Calculated properties

With rMS-RPBEl, we obtain for orthorhombic ordered Hf$_{0.5}$Zr$_{0.5}$CoZn [Amm2, orthorhombic] a density of states within about 0.2 eV of the Fermi level of 0.550 states/eV per atom.
With r2SCAN, we obtain for HfPdNiGa [F-43m] (on the lattice of TiPdNiGa) a density of states within about 0.2 eV of the Fermi level of 0.571 states/eV per atom, a mean Fermi velocity of 4.119 10⁵ m/s and a largest spin moment on one atom of 0.000 μB.
With WC, we obtain for Ti3Mn2Pd [P4/mmm] a density of states within about 0.2 eV of the Fermi level of 0.452 states/eV per atom.
With rSCAN, we obtain for rhombohedral Sc$_2$TlSe [R3m, rhombohedral] a density of states within about 0.2 eV of the Fermi level of 0.634 states/eV per atom and a mean Fermi velocity of 3.511 10⁵ m/s.
With r2SCAN, we obtain for monoclinic ordered VZr$_{0.5}$Ti$_{0.5}$Si$_2$ [Pm, monoclinic] a density of states within about 0.2 eV of the Fermi level of 0.596 states/eV per atom.
With LDA, we obtain for orthorhombic SnSi$_4$C [Imm2, orthorhombic] (biaxially strained by -3.6% in the (001) plane, cell otherwise fixed) a density of states within about 0.2 eV of the Fermi level of 0.192 states/eV per atom, an energy relative to the unstrained cell of 36.34 meV/atom and a mean in-plane stress, positive in tension of -9.995 GPa.
With r2SCAN, we obtain for monoclinic La$_3$In$_4$Ge$_2$ [C2/m, monoclinic] (+3% (001) biaxial strain) a density of states within about 0.2 eV of the Fermi level of 0.387 states/eV per atom, an energy relative to the unstrained cell of 22.12 meV/atom and a mean in-plane stress, positive in tension of 3.873 GPa.
With HSE06, we obtain for monoclinic TaWHf$_2$C$_4$ [C2/m, monoclinic] a density of states within about 0.2 eV of the Fermi level of 0.257 states/eV per atom.
Calculations on hexagonal YNi$_2$Ge [P6$_3$/mmc, hexagonal] with r2SCAN yield a density of states within about 0.2 eV of the Fermi level of 0.603 states/eV per atom.
Calculations on tetragonal YTiGe [I4/mmm, tetragonal] with SCAN yield a density of states within about 0.2 eV of the Fermi level of 0.461 states/eV per atom, a spin polarisation near the Fermi level of 47.05 % and a largest spin moment on one atom of 1.108 μB.
With WC, we obtain for tetragonal CaAuLi$_3$ [I4mm, tetragonal] a density of states within about 0.2 eV of the Fermi level of 0.519 states/eV per atom.
With PBEsol, we obtain for FeCo3Zn4 [P4/mmm] (+1.5% biaxial strain in the (001) plane) a density of states within about 0.2 eV of the Fermi level of 1.367 states/eV per atom, a spin polarisation near the Fermi level of -77.58 %, a largest spin moment on one atom of 2.370 μB, an energy relative to the unstrained cell of 1.305 meV/atom and a mean in-plane stress, positive in tension of 1.262 GPa.
With LAK, we obtain for Zr4N3 [R3m] (+1.6% biaxial strain in the (0001) plane) (remark: doubtful: the average over energy may be far from the value at the Fermi level itself, and can even change the other way) a density of states within about 0.2 eV of the Fermi level of 0.642 states/eV per atom.
Calculations on rhombohedral VNi$_2$Si$_3$ [R3m, rhombohedral] with BEEF-vdW yield a density of states within about 0.2 eV of the Fermi level of 0.591 states/eV per atom.
Calculations on tetragonal VNi$_3$Se$_4$ [P-42m, tetragonal] (+2% (001) biaxial strain) with HSEsol yield a density of states within about 0.2 eV of the Fermi level of 0.729 states/eV per atom, an energy relative to the unstrained cell of 3.936 meV/atom and a mean in-plane stress, positive in tension of 1.567 GPa.
With PBEsol, we obtain for tetragonal Na$_3$CrO$_4$ [I-42m, tetragonal] a density of states within about 0.2 eV of the Fermi level of 0.581 states/eV per atom, a spin polarisation near the Fermi level of 100 % and a largest spin moment on one atom of 0.890 μB.